When the Al<sub>2</sub>Ga<sub>2</sub>Sb<sub>3</sub>As(001) surface [No. 115] is calculated with r²SCAN, the γ<sub>surf</sub> is 0.8 J m⁻².
We ran r²SCAN on the (021) facet of lanthanum aluminum telluride (La<sub>3</sub>AlTe<sub>6</sub>) [No. 36] and found that its γ<sub>surf</sub> is 0.4 J m⁻².
We ran r2SCAN+rVV10 on the Al<sub>3</sub>AuFe<sub>3</sub>Cs<sub>4</sub>H<sub>18</sub>(1-30) surface [No. 2] (nonmagnetic calculation) (remark: may be polar) and found that its γ<sub>surf</sub> is 0.3 J m⁻².
When the (101) surface of Li3CuO2F2 [C2/m] is calculated with r2SCAN+rVV10, the γ<sub>surf</sub> is 0.4 J m⁻².
We ran r2SCAN+rVV10 on the (001) surface of α-HgI2 [P42/nmc] and found that its γ<sub>surf</sub> is 0.1 J m⁻².
When the (310) surface of MgBe4Se5 [Cmc21] is calculated with r2SCAN+rVV10, the γ<sub>surf</sub> is 0.6 J m⁻².
When the HgAs<sub>2</sub>O<sub>6</sub>(10-12) surface [No. 162] is calculated with r²SCAN, the γ<sub>surf</sub> is 0.6 J m⁻².
When the half-Heusler CoHfSb(331) surface (nonmagnetic calculation) is calculated with r²SCAN (remark: may be polar), the γ<sub>surf</sub> is 2.1 J m⁻².
We ran r²SCAN on the (0001) facet of cesium zinc thallium germanide (Cs<sub>6</sub>ZnTl<sub>6</sub>Ge<sub>6</sub>) [No. 166] and found that its γ<sub>surf</sub> is 0.1 J m⁻².
When the (100) facet of rubidium bismuth antimonide (RbBiSb) [No. 12] is calculated with r²SCAN, the γ<sub>surf</sub> is 0.2 J m⁻².
When the SbTe<sub>2</sub>(01-11) surface [No. 164] is calculated with r2SCAN+rVV10, the γ<sub>surf</sub> is 0.3 J m⁻².
We ran r²SCAN on the Ti<sub>2</sub>AlAsO<sub>8</sub>(102) surface [No. 122] and found that its γ<sub>surf</sub> is 1.1 J m⁻².
We ran r2SCAN+rVV10 on the (131) facet of Nd-Bi compound NdBi<sub>2</sub> [No. 63] and found that its γ<sub>surf</sub> is 0.6 J m⁻².
When the (001) facet of Ni-Rh-Ir compound Ni<sub>2</sub>RhIr<sub>2</sub> [No. 63] is calculated with r²SCAN, the γ<sub>surf</sub> is 2.2 J m⁻².
We ran r2SCAN+rVV10 on the (211) surface of tolovkite (IrSbS) [P213] (remark: may be polar) and found that its γ<sub>surf</sub> is 1.8 J m⁻².
We ran r2SCAN+rVV10 on the (110) facet of bismuth rhodium selenide (BiRhSe) [No. 198] and found that its γ<sub>surf</sub> is 1.3 J m⁻².
When the half-Heusler NiScSb(100) surface (nonmagnetic calculation) is calculated with r²SCAN, the γ<sub>surf</sub> is 1.6 J m⁻².
We ran r²SCAN on the LaB<sub>2</sub>N<sub>3</sub>(10-1) surface [No. 4] and found that its γ<sub>surf</sub> is 1.0 J m⁻².
We ran GGA-PBEsol on the (111) facet of nickel sulfide (NiS) [No. 198] (nonmagnetic calculation) and found that its γ<sub>surf</sub> is 0.6 J m⁻².
We ran r2SCAN+rVV10 on the (10-10) surface of Au3BS3 [P-3m1] and found that its γ<sub>surf</sub> is 0.2 J m⁻².
We ran r2SCAN+rVV10 on the (110) facet of bismuth magnesium gallium sulfide (BiMgGaS<sub>4</sub>) [No. 126] and found that its γ<sub>surf</sub> is 0.4 J m⁻².
When the ordered Ga<sub>0.25</sub>Al<sub>0.75</sub>N(210) surface [No. 215] is calculated with r²SCAN, the γ<sub>surf</sub> is 3.5 J m⁻².
When the (21-30) surface of TlIn5P6 [P31m] is calculated with r2SCAN+rVV10, the γ<sub>surf</sub> is 0.7 J m⁻².
We ran r2SCAN+rVV10 on the (11-20) facet of lead hafnium sulfide (PbHfS<sub>3</sub>) [No. 161] and found that its γ<sub>surf</sub> is 0.7 J m⁻².